Computed values

monoclinic sodium antimonite (space group No. 15) was studied in DFT-PBEsol, where its calculated direct band gap equals 1.256 eV. tetragonal beryllium telluride (space group No. 136) was studied in DFT-PBEsol, where its calculated direct band gap equals 2.153 eV. When BeTe (F-43m) is measured, the smallest direct gap is 4.2 eV.